Computed values

crystal & space group & system & theory & remark & surface energy per unit area [J m-2] \\
\hline
Ag2HgSnSe4 & I-4 & (132) surface & r2SCAN+rVV10 & perhaps lowered by a distortion & 0.5 \\
Ag6InLi12 (3-2-12) surface & R-3 & - & r2SCAN & - & 0.7 \\
Ag17HgPt9 (11-20) surface & R3m & - & r2SCAN & - & 1.3 \\
AlInN2 (01-11) surface & P3m1 & - & r2SCAN & may be polar & 1.9 \\
Bi5Ga2O12 (310) surface & C2/m & - & r2SCAN+rVV10 & - & 0.8 \\
Te3Y2 (100) surface & Fddd & - & r2SCAN+rVV10 & - & 0.5 \\
CoCuZr (130) surface & Cmcm & ISPIN = 1 & r2SCAN & - & 1.8 \\
Ca4N4Ru (-112) surface & P-1 & - & r2SCAN & - & 0.8 \\
AgHoTe2 (101) surface & P-421m & - & r2SCAN & - & 0.5 \\
Cu2PtSc (111) surface & P4/mmm & - & r2SCAN & - & 1.2 \\
A15 IrMo3 (111) surface & - & - & PBEsol & - & 3.2 \\
AsTe3Zr3 (100) surface & P21/m & - & PBEsol & - & 0.4 \\
O9Ru3Sr (010) surface & P21/m & - & r2SCAN & - & 0.9 \\
Ba3KPt8 (01-12) surface & R3m & - & r2SCAN & - & 0.9 \\
B82-AlZr2 (10-12) surface & P63/mmc & - & r2SCAN+rVV10 & - & 2.0 \\
Pd3S4 (111) surface & Fd-3m & - & RPBE & - & 0.4 \\
Cu4GdIn (210) surface & F-43m & - & r2SCAN & - & 1.6 \\
CsNaSn (0001) surface & P-3m1 & - & r2SCAN+rVV10 & - & 0.1 \\
CHf2In MAX phase (0001) surface & - & - & PBEsol & - & 1.8 \\
hexagonal NNi3 (0001) surface & - & ISPIN = 1 & r2SCAN & - & 2.0 \\
InO6ReSr2 (011) surface & P21/c & - & r2SCAN & - & 0.6 \\
Mg2InSbO6 & R3 & (2-1-16) surface & r2SCAN & may be polar & 1.7 \\
Ag8Cd3AuGe4Te12Se4 & Cm & (101) surface & r2SCAN+rVV10 & - & 0.5 \\
C16PdSi15 (20-1) surface & Cm & - & r2SCAN & may be polar & 2.7 \\
Ge3Zr5 (0001) surface & P63/mcm & a different cut & r2SCAN & - & 1.8 \\
Nb3Ta2 (112) surface & I4/mmm & - & r2SCAN & - & 2.6 \\
Bi7O18Ta3 (010) surface & P1 & - & r2SCAN & - & 0.8 \\
Ca7Sc16Se32Sn (22-1) surface & C2/m & - & r2SCAN & - & 0.4 \\
Al15MoO48Y16 (011) surface & P-1 & - & r2SCAN & - & 1.7 \\
KO2Pr (10-14) surface & R-3m & - & r2SCAN & - & 0.6 \\
BaPd2Au3 & P6/mmm & (21-31) surface & r2SCAN & - & 1.1 \\
defect chalcopyrite Al2CdTe4 (101) surface & I-4 & - & r2SCAN+rVV10 & may be polar & 0.5 \\